r²SCAN+rVV10//rev-vdW-DF2 predicts that C6* (chain) → 2 CCC* on Mo(321) (chain-C6: a chain of bare carbon atoms) (remark: the same calculation in rev-vdW-DF2 missed its lab check) has an activation energy from the adsorbed reactant of 0.98 eV. rev-vdW-DF2 gives Rh(CH$_2$CHCH$_2$)(CO)(a) → Rh(CH$_2$CHCH$_2$)(a) + CO(a) on the rhodium (211) surface (remark: this method missed its lab check; the saddle is mainly another motion than the bond's breaking) an activation energy from the adsorbed reactant of 0.39 eV. RPBE//rev-vdW-DF2 gives Mo(NH$_2$)(HF)F* → Mo(NH$_2$)F* + HF* on the Mo/N-terminated β-Mo$_2$N(001) surface (remark: the top lies below the separated reactants or products) an activation energy from the adsorbed reactant of 0.02 eV. rev-vdW-DF2 gives the reaction SiI3* → SiI2* + I* on Ni/Si-terminated NiSi(111) (remark: this method missed its lab check) an activation energy from the adsorbed reactant of 0.04 eV. RPBE//rev-vdW-DF2 gives *CH$_3$NH → *CH$_2$NH + *H over Ru(0001) an activation energy from the adsorbed reactant of 0.64 eV. rev-vdW-DF2 predicts that loss of one I atom from adsorbed SiI$_4$ to the surface, forming SiI$_3$* and I*, on Si-terminated TiSi$_2$ (C54) (111) (remark: this method missed its lab check; the saddle is mainly another motion than the bond's breaking) has an activation energy from the adsorbed reactant of 0.08 eV and an apparent activation barrier, referenced to the gas-phase reactant of -0.72 eV. rev-vdW-DF2 gives the reaction Ir(EtCp)(chd)* → Ir(cyclo[C(CHCH3)CHCHCHCH])(chd)* + H* on Ir(111) precovered with 1.2 (EtCp) per nm² (1.61 nm² cell, chd: 1,3-cyclohexadiene) (remark: this method missed its lab check on clean surfaces' barriers) an activation energy from the adsorbed reactant of 0.74 eV and a transition-state destabilisation relative to the clean surface, both energies referenced to the gas (positive = less stable) of 0.42 eV. r²SCAN+rVV10//rev-vdW-DF2 predicts that the reaction CH2C(O)CHC(CH2)O* → CH2C(O)CHCO* + CH2* on Ni(111) (remark: the same calculation in rev-vdW-DF2 missed its lab check) has an activation energy from the adsorbed reactant of 1.06 eV.